formula  space group  theory  E_exf (RPA) [meV Å⁻²]
NaSnP  P3m1  the RPA on parting layers (on PBEsol's orbitals, with r2SCAN+rVV10's spacing and relaxation)  64.0
CuAl2O3(OH)  P21/c  the RPA on parting layers (on PBEsol's orbitals, with r2SCAN+D4's spacing and relaxation)  80.1